Simulation summary

[DFT (r2SCAN)] Sc8SiAs3Te4 [R-3m]: mean Sc Bader volume = 11.8 Å^3, mean Si Bader volume = 31.5 Å^3, mean As Bader volume = 31.3 Å^3, mean Te Bader volume = 36.9 Å^3
[DFT (r2SCAN)] CN2Ti8 [C2/m]: zz component of the C electric-field-gradient tensor in its principal axis system = 0.55 ×10²¹ V/m², asymmetry parameter of the electric field gradient at C = 0.40, zz component of the N electric-field-gradient tensor in its principal axis system = -1.08 ×10²¹ V/m², asymmetry parameter of the electric field gradient at N = 0.26, magnitude of the N quadrupole coupling constant = 0.532 MHz, highest-frequency N NQR line = 0.434 MHz
[DFT (r2SCAN)] BaCa2LaPt [P4/mmm]: interband imaginary permittivity ε″ at 0.5 eV = 49, interband imaginary permittivity ε″ at 0.75 eV = 29, interband imaginary permittivity ε″ at 1 eV = 25, interband imaginary permittivity ε″ at 1.25 eV = 21, interband imaginary permittivity ε″ at 1.5 eV = 14, interband imaginary permittivity ε″ at 2 eV = 13
[DFT (r2SCAN)] Ba2CuO6U [I4/mmm]: ΔE_hull = 21 meV per atom, atomisation energy per atom = 5.88 eV/atom, density ρ = 7.51 g/cc, formation energy E_f calculated with spin–orbit coupling (SOC) = -2.859 eV/atom
[DFT (r2SCAN)] Bi2Ca8Rh [C2/m]: site-projected magnetic moment of Rh = 0.17 μB
[DFT (r2SCAN)] Au3BiSb [P-1]: avg. Bader charge (Au) = -0.39 e, avg. Bader charge (Bi) = 0.70 e, avg. Bader charge (Sb) = 0.47 e
[DFT (r2SCAN)] Fe2PdSc6 [Immm]: mean Sc Bader volume = 14.9 Å^3, mean Fe Bader volume = 25.9 Å^3, mean Pd Bader volume = 36.3 Å^3
[DFT (r2SCAN)] ScHfPtCu [F-43m]: per-atom electron population of the occupied Sc(3d) states = 1.8, centre of gravity of the occupied Sc 3d states with respect to the Fermi energy = -2.68 eV, per-atom electron population of the occupied Hf(5d) states = 3.1, centre of gravity of the occupied Hf 5d states with respect to the Fermi energy = -2.80 eV, per-atom electron population of the occupied Pt(5d) states = 8.9, centre of gravity of the occupied Pt 5d states with respect to the Fermi energy = -4.28 eV
[DFT (r2SCAN)] MgMoRu2 [Fm-3m]: unscreened free-electron (Drude) plasma energy = 2.77 eV, position of the lowest plasmon resonance = 17.01 eV, solar-weighted absorptance of an optically thick sample = 38 %, daylight transmittance of a 10 nm film = 7 %, ⟨ε2^inter⟩ (800–2500 nm) = 31
[DFT (r2SCAN)] AgCuPO4 [I-4]: E_form = -1.47 eV/atom
[DFT (r2SCAN)] FeIr3 [I4/mmm]: unscreened free-electron (Drude) plasma energy = 5.53 eV, lowest principal unscreened plasma frequency = 4.69 eV, localized surface plasmon resonance quality factor −ε1/ε2 at 633 nm = 0.12, solar-weighted absorptance of an optically thick sample = 30 %, daylight transmittance of a 10 nm film = 8 %, width of the hyperbolic region = 0.00 eV
[DFT (r2SCAN)] Ag2AlInPd2Zr2 [P-4m2]: magnitude of the Al quadrupole coupling constant = 1.12 MHz, highest-frequency Al NQR line = 0.337 MHz
[hybrid DFT (HSE06)] ZnGeO3 [C2/c]: calculated smallest valence-to-conduction band separation at the same k-point = 4.03 eV, calculated energy gap including spin-orbit interaction = 3.87 eV
[r²SCAN+rVV10] HoN3O9 [P2_1/c]: density of states effective mass of holes = 10 m_e, effective valence band density of states (300 K) = 8e+20 per cm³, energy offset between the first and second valence bands = 0.00 eV
[r²SCAN with spin–orbit coupling] C18H48Ge5 [R3]: valence-band spin-splitting energy = 32 meV, spin-splitting energy ΔE (CB) = 0.00 meV
[r²SCAN+U] Co2OF3 [Imma]: shear modulus = 40.0 GPa, modulus of elasticity = 109 GPa, Poisson ratio (ν) = 0.36, density ρ = 4.78 g/cc, bulk modulus of elasticity = 126 GPa, universal anisotropy factor AU = 5.6